DFT results

Compound & Space group & Theory & Unscreened plasma energy of the conduction electrons [eV] & Minimum unscreened plasma energy over polarizations [eV] & Lowest-energy plasmon [eV] & Q$_{LSP}$ (−ε′/ε″) at 633 nm & Solar absorptance α$_{s}$ (opaque) [%] & T$_{lum}$ (film thickness 10 nm) [%] \\
\hline
monoclinic PtS$_{3}$Se$_{2}$Y$_{6}$ & C2/m, No. 12 & DFT-r2SCAN & 2.86 & 2.20 & 16.61 & 0.66 & 48 & 60 \\